{"compound": "cubic perovskite cesium lead trifluoride", "system": "+0.75% biaxial strain in the (001) plane", "method": "DFT (PBEsol)", "density [g/cc]": 5.879, "nearest-neighbor distance averaged over all atoms [Å]": 2.606, "shortest F–neighbor distance in the first coordination shell [Å]": 2.394, "longest F–neighbour distance in the first coordination sphere [Å]": 2.420, "strain perpendicular to the (001) plane [%]": -0.315, "observed": "unstrained CsPbF3 (Pm-3m): density 6 g/cm³"}